- Fe$_7$Sn [I4/mmm]: DFT-r2SCAN magnetization M 2.27 μB per atom